Simulation summary

With HSE06, we obtain for the complex formed by substitutional Au and substitutional Sn in diamond cubic silicon (Fd-3m, cubic) (charge +1, spin 1, about C3v symmetry, nucleus: Si with 4 Si at 2.35 to 2.36 Å, 7.72 Å from the atom with the most spin, mean of 6 alike) (remark: the ground state is unsure; the isotropic part lacks core polarization) an A_iso(²⁹Si) of -2.59 MHz and a ²⁹Si anisotropic hyperfine parameter b (with A∥ = a + 2b) of -1.01 MHz.
With HSE06, we obtain for F on O's site next to Ti on Hf's site in HfSiO4 (I41/amd) (charge 0, spin 1/2, about Cs symmetry, nucleus: Si with 4 O at 1.63 to 1.64 Å, 3.58 Å from the atom with the most spin) (remark: the isotropic part lacks core polarization) an A_iso(²⁹Si) of -2.58 MHz and a ²⁹Si anisotropic hyperfine parameter b (with A∥ = a + 2b) of -0.46 MHz.
Calculations on Mg substituting for Si in 3C-silicon carbide (3C polytype, charge +1, spin 3/2, about Td symmetry, nucleus: Si with 4 C at 1.88 Å, 4.61 Å from the atom with the most spin, mean of 12 alike) with r²SCAN on HSE06 geometries (remark: the isotropic part lacks core polarization) yield an A_iso(²⁹Si) of 0.02 MHz and a ²⁹Si anisotropic hyperfine parameter b (with A∥ = a + 2b) of -0.43 MHz.
Calculations on Hg substituting for Si in zinc-blende Si0.5Ge0.5 (an ordered alloy, charge +1, spin 3/2, about Td symmetry, nucleus: Si with 4 Ge at 2.38 to 2.40 Å, 3.96 Å from the atom with the most spin, mean of 12 alike) with PBEsol on HSE06 geometries (remark: the ground state is unsure; probably depends on the cell's size; sensitive to the k-mesh; the isotropic part lacks core polarization) yield an A_iso(²⁹Si) of -0.60 MHz and a ²⁹Si anisotropic hyperfine parameter b (with A∥ = a + 2b) of -0.97 MHz.
Calculations on the complex formed by C substituting for Si and Ti substituting for Si in β-silicon nitride (P63/m, hexagonal) (charge -1, spin 1/2, about Cs symmetry, nucleus: Si with 4 N at 1.71 to 1.73 Å, 3.15 Å from the atom with the most spin) with HSE06 (remark: the isotropic part lacks core polarization) yield an A_iso(²⁹Si) of -7.59 MHz and a ²⁹Si anisotropic hyperfine parameter b (with A∥ = a + 2b) of -0.76 MHz.
Calculations on Mn on Si's site in Si2N2O (Cmc21) (charge -1, spin 2, about C1 symmetry, nucleus: Si with 1 O at 1.64 Å and 3 N at 1.68 to 1.74 Å, 3.16 Å from the atom with the most spin) with HSE06 (remark: the isotropic part lacks core polarization) yield an A_iso(²⁹Si) of -4.28 MHz and a ²⁹Si anisotropic hyperfine parameter b (with A∥ = a + 2b) of -0.59 MHz.
Calculations on Al substituting for Si in zircon-type ZrSiO4 (charge 0, spin 1/2, about Cs symmetry, nucleus: Si with 4 O at 1.62 to 1.63 Å, 3.3 Å from the atom with the most spin) with HSE06 (remark: a lower, rearranged state exists; the isotropic part lacks core polarization) yield an A_iso(²⁹Si) of 1.49 MHz and a ²⁹Si anisotropic hyperfine parameter b (with A∥ = a + 2b) of -0.33 MHz.
With PBEsol on HSE06 geometries, we obtain for Hf on Si's site next to interstitial Cu in alpha-quartz SiO2 (P3221) (charge +2, spin 1/2, about C1 symmetry, nucleus: Si with 4 O at 1.57 to 1.68 Å, 2.77 Å from the atom with the most spin) (remark: the isotropic part lacks core polarization) an A_iso(²⁹Si) of 4.47 MHz and a ²⁹Si anisotropic hyperfine parameter b (with A∥ = a + 2b) of -0.40 MHz.